Calculated properties

The initial uptake of MoCl5 after the inhibitor CF3COOH (100 Pa; a layer with a one-molecule gap in each cell wherever it stays) on bare W(110) versus amorphous Si₃N₄ with 4.3 NH₂ and 4.3 NH per nm² (precursor pressure of 10 Pa) was studied in transition-state theory on optB88-vdW//r2SCAN+rVV10 (no better than guessing on published processes) (remark: r2SCAN+rVV10 missed its lab check on sticking probabilities; first steps on ideal surfaces, not a film's selectivity; one patch of a glass that a learned potential made; the slab has a lower form; this approach missed its lab check on selectivity; uptake on Si3N4 is rough; uptake on W(110) is rough), where its orders of magnitude by which uptake on W(110) is faster than on Si₃N₄ at 250 °C equals 5.7 and its orders of magnitude by which uptake on W(110) is faster than on Si₃N₄ at 400 °C equals 5.5.